DFT results

formula & symmetry & system & theory & remark & result \\
\hline
Si–H bond breaking by F⁻ attack on Si(GeH$_3$)$_2$(SiH$_3$)-H in water (cluster model for SiGe) & - & 3 additional explicit water molecules, 1 M etchant, associative mechanism & r²SCAN-D4/SMD//B3LYP-D4 & this method missed its lab check & Gibbs energy of activation at 25 °C taken as the largest increase from the reactants or any preceding minimum 113.4 kJ/mol; log₁₀(k$_{TST}$/s⁻¹) per bond (25 °C, [etchant] = 1 M) -7.1 \\
RuSi & Pm-3m & Pt on Si's site & PBEsol + defect scattering theory & not checked against measurements; spin-orbit coupling would change it & specific residual resistivity (dilute limit) 34.9 μΩ cm per at.% \\
gaseous GeMe2Br2⁻ & - & doublet, anion of: dibromodimethylgermane & ωB97X-D3(BJ) & - & Ge Hirshfeld charge 0.18 e; Hirshfeld charge q(CH3) of each methyl ligand -0.18 e; Hirshfeld charge on each Br atom -0.42 e; Hirshfeld spin population on the Ge atom 0.52; Hirshfeld N$_α$ − N$_β$ for each methyl ligand 0.07; Hirshfeld spin population on each Br atom 0.17 \\
amorphous WO$_3$ surface bearing 4.1 OH groups per square nanometer, a model of the native oxide on W metal & - & reaction MoF6 → MoF5* + F*, at a gas pressure of 10 Pa, in a 1.46 nm² simulation cell & transition-state theory on ωB97M-V//r²SCAN+rVV10 & r2SCAN+rVV10 missed its lab check on sticking probabilities; from a constrained structure, not a true saddle; one patch of a glass that a learned potential made; with estimated vibrations & log10 of the back-reaction rate constant in s⁻¹ at 250 °C 10.9; log10 of the gross forward rate per site in s⁻¹ at 250 °C, not corrected for the reverse reaction 4.2 \\
SiH$_2$Cl$_2$ on Mo(110) & - & - & rev-vdW-DF2 & some starts fell apart, so it may be short-lived & ZPE change on adsorption -0.06 eV; total net Bader charge summed over the adsorbate atoms -0.83 e; adsorption-induced work function shift Δφ for a surface area of 1.12 nm² per adsorbate 0.23 eV; wavenumber of the stiffest harmonic adsorbate mode 1546 cm^-1 \\
aluminum nitride & - & defect pair of substitutional zirconium on the aluminum site and an aluminum vacancy, most stable geometry for each charge state & HSE06 & not checked against measurements & algebraically smallest eigenvalue of P$_{ij}$, the elastic dipole tensor, in the 0 charge state (positive if the crystal expands) 3.4 eV; intermediate eigenvalue of the elastic dipole tensor in charge state 0 (positive for lattice expansion) 19.6 eV; largest principal value of the elastic dipole tensor in charge state 0 (positive for lattice expansion) 19.7 eV \\
gas-phase dissociative ionization e⁻ + Mo(NtBu)(OH)2 → Mo(OH)2 + NtBu⁺ (rearranged) + 2 e⁻ & - & - & PBE0-D3(BJ)//ωB97X-D3(BJ) & not checked against measurements; a ground state's spin is unsure & thermodynamic energy threshold E$_{thr}$ at 0 K 10.45 eV \\
zinc-blende AlAs & F-43m & Mg on Al's site & HSE06 & a lower state may be missing; a further charge may be stable; not checked against measurements & upper limit of the stable charge-state range 0.00 e; lower end of the stable charge-state range -1 e \\
fluorinated α-Al$_2$O$_3$(0001) with 15.3 F/nm² & - & ligand transfer F* + SiCl3(CH3) → Cl* + SiFCl2(CH3), which hands Cl to a top Al atom (originally bonded to 3 O and 3 F), periodic surface cell, 1.37 nm² in area & r²SCAN+rVV10 & not checked against measurements & adsorption energy before reaction (negative if bound) -0.33 eV; ΔE$_{rxn}$ (separated reactants → separated products, lowest-energy surface configuration found) 0.63 eV \\
H⁺ release from aqueous [Co(C$_2$H$_3$O$_2$)(H$_2$O)$_5$]⁺ to form dissolved [Co(C$_2$H$_3$O$_2$)(OH)(H$_2$O)$_4$] & - & ligand, in any protonation state: acetate & PBE0-D3(BJ)/SMD//B3LYP-D4 with no outer waters and a literature proton hydration energy & the same calculation in ωB97M-V/SMD missed its lab check; the method's mean absolute error on like measurements is 4.1 log units & acid ionization constant (pK_a) at 25 °C 13.2 \\
silicon & - & defect pair of a substitutional tin dopant and interstitial hydrogen, charge 0, spin 1/2, about C3v symmetry, nucleus: Si with 4 Si at 2.34 to 2.37 Å and 1 H at 2.49 Å, 5.85 Å from the atom with the most spin, mean of 3 alike & PBEsol on HSE06 geometries & this charge is never the stable one; sensitive to the k-mesh; the isotropic part lacks core polarization & ²⁹Si isotropic hf coupling (A$_{xx}$ + A$_{yy}$ + A$_{zz}$)/3 -1.71 MHz; b(²⁹Si) (A∥ = a + 2b) -3.18 MHz \\
the gas-phase dissociative electron attachment e⁻ + SnH3I → SnH3 + I⁻ & - & - & PBE0-D3(BJ)//ωB97X-D3(BJ) & not checked against measurements & thermodynamic energy threshold E$_{thr}$ at 0 K -0.19 eV \\
InGaZnO$_4$ in a low-density amorphous state at 4.75 g/cm³ & - & Zn atom (bonded to 4 O at 1.95 to 2.12 Å), melt-quench model no. 6, without defects & LAK on r²SCAN geometries & such values missed their lab check; a learned potential made the glass & ⁶⁷Zn quadrupole coupling C_Q (eQV_zz/h) 26.5 MHz \\
low quartz (silica) & - & interstitial carbon, charge +2, atom: Si with 3 O at 1.56 to 1.78 Å, 1 C at 1.88 Å and 1 Si at 2.46 Å, part of the defect & r²SCAN ΔSCF & such values missed their lab check; metastable, as the same atoms form a lower defect; the frozen core may make Si's shifts 10 to 20% too large & Si 2p BE shift vs. pristine crystal 2.73 eV; Si 2p initial-state CLS vs. defect-free bulk 3.11 eV; final-state relaxation contribution to the Si 2p BE shift from the perfect-lattice value -0.38 eV \\
Al-doped 4H-SiC (P6₃mc, 3.0×10²¹ cm⁻³, 6.25% of C sites substituted) & - & neutral dopant in a periodic supercell, hexagonal site with 4 Si neighbors, undoped r2SCAN lattice parameters, 3m site symmetry, without SOC & r²SCAN & not checked against measurements; another form is close in energy, and other methods may prefer it & majority-spin VB edge shift (doped − undoped), lowest split level -0.276 eV; spectral wt. (lowest VB-edge sublevel, maj. spin) 70 %; change in energy with doping of the next-to-lowest level split from the top of the valence band, for majority spin 2.439 eV; 2nd-lowest E$_v$ sublevel spectral weight (majority spin) 11 %; shift on doping of the third-lowest level into which the valence band edge splits (majority spin) 2.994 eV; spectral weight of the third-lowest level into which the valence band edge splits (majority spin) 8 % \\
Al(CH$_3$)F* dissociation into AlF* and CH$_3$* on Rh(111) & - & - & RPBE//rev-vdW-DF2 & - & intrinsic activation energy of the surface step, from the adsorbed reactant 0.05 eV \\
reaction Ni(Cp)* → Ni(cyclo[CCHCHCHCH])* + H* on Ni-terminated δ-Ni2Si(100) (axes b < a < c) & - & - & optB88-vdW//rev-vdW-DF2 & the same calculation in rev-vdW-DF2 missed its lab check & intrinsic activation energy of the surface step, from the adsorbed reactant 0.96 eV \\
one Pt atom on free-standing monolayer 1H-MoS2 with two neighbouring S vacancies in the upper face & - & where it lands from above & r²SCAN+rVV10 & this method missed its lab check & out-of-plane position relative to the sheet center plane 1.81 Å \\
Al(N(CH3)2)2Cp adsorbed on Al-terminated θ-CuAl2(001) & - & - & r²SCAN+rVV10//rev-vdW-DF2 & the same calculation in rev-vdW-DF2 missed its lab check & ΔE$_f$ (reference: Al(N(CH$_3$)$_2$)2Cp gas) -2.79 eV; formation energy w.r.t. Al(s) + CH$_4$(g) + NH$_3$(g) + H$_2$(g) 7.66 eV \\
amorphous indium gallium zinc oxide with an atomic ratio of In:Ga:Zn = 1:4:1 & - & O atom (neighbours Ga at 1.83 Å (which has 4 O), Ga at 1.83 Å (4 O), Zn at 1.90 Å (4 O)), melt-quench model no. 1, without defects & LAK ΔSCF on r²SCAN geometries & not checked against measurements; a learned potential made the glass & core-electron binding energy shift ΔCEBE of O 1s from the O mean in the defect-free film 0.41 eV \\
gaseous NCl & - & - & PBE0-D3(BJ) & - & distance from the central N to the ligand Cl atom 1.604 Å; partial charge on the central N from IAO population analysis -0.29 e; QTAIM charge on the central N -0.20 e \\
wurtzite ZnO & P63mc & interstitial N, charge +3, atom: Zn with 4 O at 1.84 to 2.16 Å and 1 Zn at 2.75 Å, 2.6 Å from the defect & PBEsol ΔSCF on r²SCAN geometries & such values missed their lab check, which had only other elements; metastable, as the same atoms form a lower defect & Zn 2p BE shift vs. pristine crystal 2.20 eV \\
ligand exchange [Au(H$_2$O)$_2$]⁺ + C$_2$H$_7$NO → [Au(C$_2$H$_7$NO)(H$_2$O)]⁺ + H$_2$O in water & - & ligand, in any protonation state: ethanolamine & PBE0-D3(BJ)/SMD//B3LYP-D4 with no outer waters & the same calculation in ωB97M-V/SMD missed its lab check; the method's mean absolute error on like measurements is 8.8 log units & log K for binding at 25 °C 15.4 \\
polar orthorhombic (Pca21) ZrO2 with Sr on 3.12% of the cation sites and compensating vacancies on 1.56% of the O sites & - & (001) film at -3% biaxial strain, one quasi-random Zr31SrO63 cell, single domain, axis 1 the long one and 3 along the polarization as counted from fluorite & r²SCAN+rVV10 & not checked against measurements; functionals disagree widely & piezoelectric stress coefficient e$_{33}$ -0.75 C/m² \\